DFT results

NaO2Rb5Te [P4/mmm, no. 123]; mBEEF; heat of formation -1.15 eV atom⁻¹
BaLi4Sb2 [R-3m, no. 166]; PET-MAD-S 1.6 (machine-learned potential); heat of formation -0.93 eV atom⁻¹
Al2Ni3Ti [P4/mmm, no. 123]; DFT (PBEsol); heat of formation -0.58 eV atom⁻¹
At3CsRb2 [P-3m1, no. 164]; DFT (PBEsol); heat of formation -1.47 eV atom⁻¹
AuTa [P4/nmm, no. 129]; BEEF-vdW; heat of formation -0.05 eV atom⁻¹
C3GeSi6 [R3m, no. 160]; PET-OMat-S (machine-learned potential); heat of formation 0.29 eV atom⁻¹
CSi3Ti4 [Pm-3m, no. 221]; DFT (r2SCAN); heat of formation -0.31 eV atom⁻¹
BaIn3Mg [I4mm, no. 107]; DFT (r2SCAN); heat of formation -0.45 eV atom⁻¹
As2Ga3InSb2 [R3m, no. 160]; DFT (r2SCAN); heat of formation -0.31 eV atom⁻¹
AcLuTe3 [Cmcm]; MACE-MPA-0 (machine-learned potential); heat of formation -1.52 eV atom⁻¹
C2Ta3Ti [P3m1, no. 156]; mBEEF; heat of formation -0.61 eV atom⁻¹
Li2CoSnO4 [P2/m]; hybrid DFT (HSE06); heat of formation -1.80 eV atom⁻¹